Simulation summary

gaseous ZrCl4(thf)⁺, doublet, cation of: tetrachloro(tetrahydrofuran)zirconium
functional: ωB97X-D3(BJ)
largest Cl-Zr-O angle: 148 degrees